Task: estimate the r²SCAN result for Ag6Au2In (C2/c).
Answer: V_zz(Au) -1.27 ×10²¹ V/m², η_Q(Au) 0.15, Au NQCC (absolute value) 16.7 MHz and max. NQR freq. (Au) 8.40 MHz